Calculations on TiZrBa2O6 (P4/mmm, No. 123) (initial structure: P4/mmm) with r2SCAN yield a formation energy of -3.54 eV per atom.
Calculations on BaSi6N8 (Imm2, No. 44) with HSE06@PBE yield a calculated band gap of 4.57 eV.
Calculations on GaLi3 (Fm-3m, No. 225) with MACE-MPA-0 (machine-learned potential) yield a shear modulus (Hill average) of 14.41 GPa, a Young's modulus (Hill average) of 35.61 GPa, an elastic constant C11 of 29.60 GPa, an elastic constant C12 of 18.82 GPa, an elastic constant C44 of 27.14 GPa and a Poisson's ratio (Hill average) of 0.235.
Calculations on InAlO3 (P63/mmc, No. 194) with PBEsol yield a calculated band gap of 2.26 eV.
With LDA, we obtain for Al2Ti5C3 MAX phase ((0001) in-plane biaxial strain of +1%) a strain normal to the (0001) plane of -0.489 %.
With PBEsol, we obtain for TiS (P-6m2, No. 187) (under uniaxial strain of +2% in the [0001] direction) (remark: without LO-TO splitting) a highest zone-center phonon frequency of 378 cm⁻¹.
With rev-vdW-DF2, we obtain for ScGe2SbTe5 (P3m1, No. 156) a lattice constant a of 4.215 Å, a lattice constant c of 17.06 Å, a density of 6.009 g/cm³, a mean distance to the nearest neighbour of 2.932 Å, a shortest distance from Sb to its first shell of neighbours of 2.974 Å and a longest distance from Sb to its first shell of neighbours of 3.259 Å.
With RPBE, we obtain for CuAgNi (P3m1, No. 156) a net magnetic moment of 0.07 μB per atom.